vdW-DF3-opt2 gives Pd<sub>3</sub>Sb<sub>2</sub>S<sub>6</sub> (space group P-3m1) a cell volume per atom of 20.6 A^3/atom.

r2SCAN+U gives TlAgRhMo2O3(PO4)3 (space group P21/m) a formation energy per atom of -1.92 eV/atom.

r2SCAN+U gives MnCrBO<sub>4</sub> (space group Pnma) a maximum local magnetic moment of 4.20 μB, a magnetisation μ<sub>0M</sub> of 0.00 T and an energy of the lowest non-ferromagnetic order relative to the ferromagnetic state of -24 meV per magnetic atom.

DFT-r2SCAN predicts that Sc<sub>5</sub>MgSi (space group C2/c) has a crystal density of 2.84 g/cc, a decomposition energy (negative if stable) of 120 meV atom⁻¹, an energy of cohesion of 3.99 eV/atom and a density of states at the Fermi energy of 0.94 per eV per atom.

r2SCAN+rVV10 gives Ni<sub>2</sub>TeS<sub>2</sub> (space group P3) a crystal density of 5.92 g/cc, a decomposition energy (negative if stable) of 65 meV atom⁻¹, an energy of cohesion of 4.06 eV/atom and a density of states at the Fermi energy of 0.48 per eV per atom.

r2SCAN+rVV10 predicts that PdGa<sub>2</sub>Se<sub>4</sub> (space group Pnnm) has a cell volume per atom of 24.3 A^3/atom.

r2SCAN+rVV10 predicts that ScZr<sub>2</sub>N<sub>3</sub>I<sub>2</sub> (space group R3m) has a crystal density of 5.71 g/cc, a decomposition energy (negative if stable) of 108 meV atom⁻¹ and an energy of cohesion of 5.89 eV/atom.

DFT-r2SCAN gives Fe6GeSi (space group P4/mmm) a G-modulus of 45 GPa and a Young's modulus E of 124 GPa.

DFT-r2SCAN gives FeCuC (space group P-3m1) a crystal density of 6.49 g/cc, a decomposition energy (negative if stable) of 117 meV atom⁻¹, an energy of cohesion of 5.27 eV/atom and a density of states at the Fermi energy of 0.39 per eV per atom.

DFT-r2SCAN gives YFeZnGe<sub>2</sub> (space group P3m1) a G-modulus of 38 GPa and a Young's modulus E of 99 GPa.

r2SCAN+U+rVV10 gives BiCoGaO6 (space group P321) a formation energy per atom of -1.28 eV/atom.

DFT-r2SCAN gives Cs<sub>5</sub>KAsI<sub>3</sub> (space group P2<sub>1</sub>/c) a formation energy per atom of -1.23 eV/atom.

DFT-r2SCAN predicts that Zn<sub>2</sub>ZrO<sub>4</sub> (space group Pc) has a crystal density of 5.79 g/cc, a decomposition energy (negative if stable) of 47 meV atom⁻¹ and an energy of cohesion of 5.35 eV/atom.

r2SCAN+rVV10 predicts that CuPd<sub>2</sub>Te<sub>2</sub> (space group C2) has a crystal density of 8.55 g/cc, an energy of cohesion of 3.84 eV/atom and a density of states at the Fermi energy of 0.578 per eV per atom.

r2SCAN+rVV10 gives cobalt(II) sulfide (CoS) (space group P1) (spin polarization neglected) a computed band-gap energy of 0.00 eV.

r2SCAN+rVV10 gives the (001) surface of Tl3In2O5(OH)5 (space group Pmn21) (remark: may be polar) a surface energy per unit area of 1.05 J/m^2.

DFT-HSE06 gives CaAl<sub>24</sub>O<sub>36</sub> (space group Amm2) a cell volume per atom of 9.8 A^3/atom.

DFT-r2SCAN predicts that LiAlH4 (space group Pnma) has a formation energy per atom of -0.19 eV/atom. As measured, LiAlH4 (P21/c) has a formation enthalpy of -116.3 kJ/mol (298.15 K).

r2SCAN+rVV10 gives Zn2(CO3)S (space group P2) a crystal density of 4.29 g/cc, a decomposition energy (negative if stable) of 46 meV atom⁻¹ and an energy of cohesion of 4.63 eV/atom.

r2SCAN+U gives CuNi<sub>2</sub>PtO<sub>5</sub> (space group P2/m) a cell volume per atom of 10.7 A^3/atom.

DFT-r2SCAN gives Ba<sub>2</sub>Mn<sub>3</sub>Sb<sub>2</sub>O<sub>2</sub> (space group I4/mmm) (remark: not an altermagnet) a current spin polarization along the optimal direction of 0.00 %, a maximum altermagnetic spin splitting of 0.00 eV and an average altermagnetic (AM) splitting of opposite-spin bands of 0.000 eV.

DFT-r2SCAN gives HfV2Co (space group P3m1) a formation energy per atom of -0.10 eV/atom.

r2SCAN+rVV10 gives Cd<sub>2</sub>AsI (space group I-42d) a cell volume per atom of 33.3 A^3/atom.

DFT-r2SCAN predicts that Co<sub>3</sub>Ge (space group P4/mmm) has a crystal density of 8.97 g/cc, a decomposition energy (negative if stable) of 53 meV atom⁻¹, an energy of cohesion of 4.51 eV/atom and a density of states at the Fermi energy of 0.58 per eV per atom.

DFT-r2SCAN gives HfZr<sub>2</sub>N<sub>4</sub> (space group Pnma) a cell volume per atom of 12.7 A^3/atom.

r2SCAN+rVV10 predicts that Ti<sub>6</sub>W<sub>7</sub>S<sub>26</sub> (space group Cm) (spin polarization neglected) has a formation energy per atom of -1.15 eV/atom.

DFT-r2SCAN predicts that Mn<sub>2</sub>Cu<sub>3</sub>Ga (space group P-3m1) has a cell volume per atom of 13.1 A^3/atom.

DFT-r2SCAN predicts that TiMn<sub>4</sub>Al<sub>3</sub> (space group R-3m) has a bulk modulus B of 97 GPa.

r2SCAN+rVV10 predicts that Sc<sub>2</sub>Au<sub>3</sub>P<sub>4</sub> (space group P2<sub>1</sub>/c) has a cell volume per atom of 20.5 A^3/atom.

DFT-HSE06 gives zinc phosphate (Zn<sub>3</sub>(PO<sub>4</sub>)<sub>2</sub>) (space group Fdd2) a computed band-gap energy of 5.60 eV.

DFT-r2SCAN gives chromium tantalate (CrTaO<sub>4</sub>) (space group Pmmm) a crystal density of 7.55 g/cc, a decomposition energy (negative if stable) of 175 meV atom⁻¹, an energy of cohesion of 6.46 eV/atom and a density of states at the Fermi energy of 0.22 per eV per atom.

r2SCAN+rVV10 predicts that Cu<sub>3</sub>O<sub>4</sub> (space group P-1) has a computed band-gap energy of 0.00 eV.